Simulation summary

Task: estimate the PET-MAD-S 1.6 (machine-learned potential) result for a (001)-oriented surface of cubic TiS₂ (t_film = 9.8 Å).
Answer: surface energy γ 0.47 J m-2